Calculated properties

Q: What does r2SCAN meta-GGA give for the (2-1-14) face of ordered Na0.5Li0.5Zr2N3 [P3_112]?
A: The ionization potential is 4.08 eV.

Task: estimate the r2SCAN+rVV10 result for the (110) face of NiBaO2 [Pnma] (without spin polarization).
Answer: ionization potential 1.52 eV

Task: estimate the r2SCAN meta-GGA result for the (11-20) face of ZrBaGe3O9 [P-6c2].
Answer: ionization potential 7.01 eV

Task: estimate the r2SCAN meta-GGA result for the (110) surface of Be2GeO4 [I-42d].
Answer: ionization potential 8.84 eV

Task: estimate the r2SCAN meta-GGA result for the (001) face of MoO3 [I-42d].
Answer: ionization potential 8.29 eV
When MoO3 (Pnma) is measured, the ionisation energy is 9.5 eV.

Q: What does r2SCAN+rVV10 give for the (110) face of In2NaSbN4 [Pmn2_1]?
A: The ionization potential is 4.92 eV.

Q: What does r2SCAN meta-GGA give for the (100) face of SiO2 [Ibam]?
A: The ionization potential is 6.84 eV.
In the lab, SiO2 (amorphous) shows an ionisation energy of 9.4 eV.

Q: What does r2SCAN+rVV10 give for the (02-21) face of Th6BeSr6F30 [R-3]?
A: The ionization potential is 3.63 eV.

Q: What does r2SCAN meta-GGA give for the (001) surface of AcVO4 [I41/a]?
A: The ionization potential is 6.74 eV.

Q: What does r2SCAN meta-GGA give for the (101) face of LiAs3O8 [P2_1/c]?
A: The ionization potential is 8.68 eV.

Task: estimate the r2SCAN+rVV10 result for the (010) face of InMg6LiTe8 [Imm2].
Answer: ionization potential 5.72 eV

Q: What does r2SCAN meta-GGA give for the (001) surface of GeAs2O5 [Pbcn]?
A: The ionization potential is 5.98 eV.

Q: What does r2SCAN meta-GGA give for the (01-12) surface of Ba3Si2Te6 [R-3c]?
A: The ionization potential is 4.57 eV.

Q: What does r2SCAN+rVV10 give for the (100) surface of RuTeS [P213]?
A: The ionization potential is 5.06 eV.

Q: What does r2SCAN meta-GGA give for the (001) face of PaCu2RbS4 [Cmcm]?
A: The ionization potential is 2.84 eV.

Q: What does r2SCAN+D4 give for the (001) face of LiCdSiO4H [P2_1]?
A: The ionization potential is 7.41 eV.

Task: estimate the r2SCAN+rVV10 result for the (110) surface of CaP2O6N2H6 [P21/c].
Answer: ionization potential 6.42 eV

Q: What does r2SCAN meta-GGA give for the (10-10) surface of CuBe3AlO5 [P63mc]?
A: The ionization potential is 4.30 eV.

Task: estimate the r2SCAN meta-GGA result for the (111) face of spinel Rh2ZnO4.
Answer: ionization potential 4.20 eV

Task: estimate the r2SCAN meta-GGA result for the (111) face of ZrCa2O4 [Pbam].
Answer: ionization potential 5.04 eV

Q: What does r2SCAN meta-GGA give for the (0001) face of Hf6YN9 [R-3]?
A: The ionization potential is 3.25 eV.

Q: What does r2SCAN meta-GGA give for the (130) face of Al2BeSiO6 [Cmce]?
A: The ionization potential is 6.08 eV.

Task: estimate the r2SCAN meta-GGA result for the (001) face of V2O5 [Pmmn].
Answer: ionization potential 9.08 eV

Q: What does r2SCAN+rVV10 give for the (001) face of CaSrSiO4 [P2_1/c]?
A: The ionization potential is 5.00 eV.

Task: estimate the r2SCAN meta-GGA result for the (001) face of ZnLi4TeO6 [Fddd].
Answer: ionization potential 5.50 eV

Task: estimate the r2SCAN+rVV10 result for the (001) face of ordered Cs0.5K0.5Al3O2N2 [P-42_1m].
Answer: ionization potential 1.36 eV

Task: estimate the r2SCAN+rVV10 result for the (010) face of CuZnGa2AlNH3Se5S [Pmn2_1].
Answer: ionization potential 1.69 eV

Task: estimate the r2SCAN+rVV10 result for the (110) face of NbOBr3 [P-42_1m].
Answer: ionization potential 7.32 eV

Q: What does r2SCAN+rVV10 give for the (010) face of Bi3NaO8 [Cmmm]?
A: The ionization potential is 7.67 eV.

Task: estimate the r2SCAN meta-GGA result for the (100) face of cristobalite-type PON [I2_12_12_1].
Answer: ionization potential 8.71 eV

Task: estimate the r2SCAN meta-GGA result for the (100) face of SrBa2As2 [P2_1/c].
Answer: ionization potential 3.07 eV

Q: What does r2SCAN meta-GGA give for the (001) face of NdOCl [P4/nmm] (remark: 4f levels left out)?
A: The ionization potential is 7.54 eV.